First-principles data

[r²SCAN+rVV10] NF3 adsorbed at the bare (110) facet of In0.5Ga0.5As, molecular adsorption, coverage 0.69 nm⁻² (remark: the alloy is an ordered stand-in; at best metastable, as a reacted form is lower in r2SCAN+rVV10): shortest nonbonded N···In distance between adsorbate N and surface In = 2.84 Å, largest Δr(F–N) upon adsorption = -0.010 Å